We ran r2SCAN+rVV10 on the reaction As-Se + H2O → As-OH + H-Se of one molecule with one As-Se bond in a-As2Se3 (at a representative 2.5 Å As–Se bond, attacked As coordinated by 3 Se, leaving Se by 2 As, As–Se–As angle 88°, before adsorption of the molecule) (remark: a learned potential made the glass) and found that its Bader charge of the attacked As is 0.56 e and its Bader charge of the leaving Se is -0.36 e.